Q: What does PBEsol give for ordered In0.5Sc0.5N (space group P3m1, no. 156) (at 3 GPa)?
A: The static εr is 13.